First-principles data

## In<sub>3</sub>Ti<sub>2</sub>Hf<sub>4</sub> (C2/m)
DFT (r2SCAN) results
Ti–In nearest-neighbor distance: 2.95 Å
Hf–Ti nearest-neighbor distance: 2.97 Å
Hf–In nearest-neighbor distance: 2.99 Å

## Ba6TeSe4 (Cmcm)
r2SCAN+rVV10 results
Ba–Se nearest-neighbor distance: 3.20 Å
Ba–Te nearest-neighbor distance: 3.51 Å

## AlAuY<sub>2</sub> (P4/mmm)
DFT (r2SCAN) results
Y–Au nearest-neighbor distance: 3.09 Å
Y–Al nearest-neighbor distance: 3.16 Å

## CdRb<sub>2</sub>AsH (P2<sub>1</sub>/m)
r2SCAN+rVV10 results
Cd–H nearest-neighbor distance: 1.88 Å
Cd–As nearest-neighbor distance: 2.61 Å
Rb–H nearest-neighbor distance: 2.89 Å

## NiTaHfP (P2<sub>1</sub>/m)
DFT (r2SCAN) results
Ni–P nearest-neighbor distance: 2.22 Å
Ta–Ni nearest-neighbor distance: 2.57 Å
Hf–Ni nearest-neighbor distance: 2.65 Å

## Y<sub>4</sub>CTeSe<sub>2</sub> (P2/m)
DFT (r2SCAN) results
Y–C nearest-neighbor distance: 2.51 Å
Y–Se nearest-neighbor distance: 2.80 Å
Y–Te nearest-neighbor distance: 2.98 Å

## InRuNiMg (F-43m)
DFT (r2SCAN) results
Mg–Ni nearest-neighbor distance: 2.69 Å
Mg–Ru nearest-neighbor distance: 2.69 Å
Ni–In nearest-neighbor distance: 2.69 Å

## ZnRhHo (Pnma)
DFT (r2SCAN) results
Rh–Zn nearest-neighbor distance: 2.60 Å
Ho–Rh nearest-neighbor distance: 2.87 Å

## C<sub>16</sub>H<sub>16</sub>NOP (P2<sub>1</sub>)
r2SCAN+rVV10 results
C–H nearest-neighbor distance: 1.08 Å
C–N nearest-neighbor distance: 1.36 Å
C–O nearest-neighbor distance: 1.36 Å
distance between nearest carbon atoms: 1.38 Å
C–P nearest-neighbor distance: 1.73 Å

## PuNaRbF<sub>6</sub> (P-31c)
r2SCAN+U results
Pu–F nearest-neighbor distance: 2.16 Å
Na–F nearest-neighbor distance: 2.31 Å
Rb–F nearest-neighbor distance: 2.83 Å

## IrHf<sub>3</sub>Sr<sub>4</sub>O<sub>12</sub> (P-1)
DFT (r2SCAN) results
Ir–O nearest-neighbor distance: 1.99 Å
Hf–O nearest-neighbor distance: 2.05 Å
Sr–O nearest-neighbor distance: 2.52 Å

## UMgCl<sub>6</sub> (C2/m)
r2SCAN+rVV10 results
Mg–Cl nearest-neighbor distance: 2.49 Å
U–Cl nearest-neighbor distance: 2.60 Å